Task: estimate the r²SCAN result for Ba8Ta14WTcO48 (P312) (remark: the magnetic order is undecided).
Answer: maximum magnetic moment on an individual atom 1.74 μ_B, spontaneous magnetization 0.03 T and energy of the lowest non-ferromagnetic order relative to the ferromagnetic state 0.0 meV per magnetic atom

Task: estimate the GGA-PBEsol result for SnSiO4 (Cmcm).
Answer: calculated smallest valence-to-conduction band separation at the same k-point 1.98 eV

Task: estimate the r²SCAN result for Hf2ZrO6 (P21/c).
Answer: modulus of rigidity (G) 99 GPa and elastic modulus 255 GPa

Q: What does r²SCAN give for Nb3VO10 (P21/c)?
A: The volume per atom is 12 A^3/atom.